Calculated properties

Calculations on monoclinic CuCdAuSiTe4 in Pc with HSE06+D3 yield a computed VBM–CBM gap of 1.29 eV.

With HSE06, we obtain for tetragonal Cu4CdZnO8 in I-4 a computed VBM–CBM gap of 1.83 eV.

Calculations on rhombohedral Fe7Ga5Al19 in R3 with r²SCAN yield a computed VBM–CBM gap of 0.33 eV.

Calculations on monoclinic Cs2In2TeS3 in C2/c with r2SCAN+rVV10 yield a computed VBM–CBM gap of 1.90 eV.

With HSE06, we obtain for hexagonal ScInS2 in P63/mmc a computed VBM–CBM gap of 0.94 eV.

With HSE06, we obtain for rhombohedral Cu2Ge2Te3 in R-3m a computed VBM–CBM gap of 0.81 eV.

With HSE06, we obtain for PbYBiZrO6 in R3 a computed VBM–CBM gap of 4.13 eV.

Calculations on B3O3N in R32 with HSE06 yield a computed VBM–CBM gap of 5.90 eV.